MgCd4Zn3O8 (space group Pm), +2.4% strain along the [001] axis, no transverse cell relaxation by revTPSS (remark: doubtful: the gap is so narrow that the bands may be inverted) -> mean electron mass 0.07 m_e
YSc2In2N5 (space group Imm2), +2% equibiaxial strain in (001), other strain components zero by r2SCAN -> mean electron mass 0.33 m_e